Calculated properties

* transition state in the aqueous oxidation of the Ge-H bond of Ge(GeH3)F2-H (a cluster model of germanium) by peracetic acid, 3 further explicit waters, etchant at 1 mol/L, one-step oxidation; at this point: 2 Ge-O bonds form, H-O forms, Ge-H breaks, O-O breaks and 2 H transfers: ωB97M-V/SMD//B3LYP-D4 (remark: probably too high, as this functional overestimates saddles with a long O-O bond) Ge-H Wiberg bond order (bond to the leaving group) 0.59, intrinsic atomic orbital charge on the central Ge 1.16 e, intrinsic atomic orbital charge on the leaving H 0.03 e